{"formula": "Y₂MnSi", "sg": "Amm2, orthorhombic", "xc": "r²SCAN", "interband ε2 (0.5 eV)": 13, "interband ε2 (0.75 eV)": 18, "interband ε2 (1 eV)": 25, "interband ε2 (1.25 eV)": 23, "interband ε2 (1.5 eV)": 19, "interband ε2 (2 eV)": 18}
{"formula": "La6AgAl5", "sg": "Cmmm", "xc": "r²SCAN", "interband ε2 (0.5 eV)": 33, "interband ε2 (0.75 eV)": 28, "interband ε2 (1 eV)": 37, "interband ε2 (1.25 eV)": 42, "interband ε2 (1.5 eV)": 35, "interband ε2 (2 eV)": 22}